Formula	Symmetry	System	Functional	Result
Cu4MnTe4	I-42m	-	hybrid DFT (HSE06)	N(E) within ~0.2 eV of EF 0.386 states/eV per atom; spin polarization around the Fermi energy 27.27 %; maximum local spin moment 4.387 Bohr magnetons
PtCuAl2	Cmme	-	HSEsol+SOC	calculated bandgap energy 0.0 eV
Ag2CuPS4	Ama2	-	hybrid DFT (HSE06)	relative energy vs. I-4 ordering 11.77 meV/atom
AgCdPS4	I-4	in the unit cell of NaCdPS4	evGW0@r2SCAN	calculated minimum direct band gap 3.546 eV